| Compound | Space group | System | Method | Result |
|---|---|---|---|---|
| TmAuSn(110) surface | F-43m, No. 216 | slab thickness = 4.7 Å | PBEsol+SOC | DOS near E_F (about ±0.2 eV) 3.634 states/eV per atom; largest atomic spin magnetic moment 1.116 μ_B; largest orbital moment magnitude on any atom 2.173 μ_B |
| NiAgAl3 | R3m, No. 160 | - | rev-vdW-DF2 | DOS near E_F (about ±0.2 eV) 0.456 states/eV per atom |
| ZrTiAg | P4/nmm | (001) surface, 9.3 Å film | DFT-HSE06 | DOS near E_F (about ±0.2 eV) 0.926 states/eV per atom |
| Co2PtNi3 | Amm2, No. 38 | - | optPBE-vdW | DOS near E_F (about ±0.2 eV) 1.184 states/eV per atom; spin polarisation near the Fermi level -73.07 %; largest atomic spin magnetic moment 1.766 μ_B |